DFT results

DFT-PBEsol gives a neutral molybdenum-on-selenium antisite (Mo_Se) (next to 2 Mo and 1 W) in a sheet of WMoVSe6 (27-atom supercell) (remark: doubtful) an ionization potential (IP) of 4.76 eV.
r2SCAN-L gives V2HfTa2C5 in R3m a density of states within about 0.4 eV of the Fermi energy of 0.381 states/eV per atom.
hybrid DFT (HSE06) predicts that a neutral Zr-on-Sc antisite in Sc2ZrAl5 in I4/mmm (32-atom cell, from the pure elements) (remark: doubtful: it includes the strain energy of another functional's geometry) has an E_form of -0.09 eV.
DFT (r2SCAN) predicts that Hf2TiN2O3 in Amm2 has a CBM effective mass of 1.12 m₀.